DFT results

When the (11-20) surface of Al2NP (space group P3m1) (8.7 Å film) is calculated with HSE06 hybrid DFT, the calculated smallest direct gap is 1.956 eV.
We ran r2SCAN meta-GGA on NaCl (space group I4/mmm) and found that its calculated band gap is 5.73 eV. When NaCl (rock-salt, Fm-3m) is measured, the band gap is 8.5 eV (approximate).
We ran GFN1-xTB (tight binding) on the neutral Va_S defect (site 1 of 3) in ordered ZrS1.5Se0.5 (space group P3m1) (24-atom cell) (remark: doubtful: it relaxed to a cell whose proportions differ from the given one's by over 8%) and found that its density of states within about 0.4 eV of the Fermi level is 0.609 states/eV per atom.
When the Ga_W defect in ordered W0.5Mo0.5SSe (space group P-6m2) (1 in 4) is calculated with DFT-LDA (remark: doubtful: the moment doesn't fit the electron count, so bands are partly filled on this k-mesh), the net spin moment of the cell is 0.502 μB and the largest spin moment on one atom is 0.041 μB.
We ran PBE+D3 on a wurtzite SiC(11-20) slab (7.7 Å film, hydrogen-capped) and found that its electron affinity is 2.12 eV.
We ran PBE+D4 on a BiSbO4(010) slab (space group Cmmm) (3.7 Å film) (remark: doubtful: it includes the strain energy of another functional's geometry) and found that its surface energy is 0.91 J/m².
When N substituting for O (site 4 of 5) in HfWO5 (space group Pm) (5% N) is calculated with DFT (PBEsol), the density of states within about 0.4 eV of the Fermi level is 0.133 states/eV per atom.
We ran optB88-vdW on the (001) surface of NbPS (space group Immm) (18.0 Å film) (remark: doubtful: it includes the strain energy of another functional's geometry) and found that its surface energy is 1.45 J/m².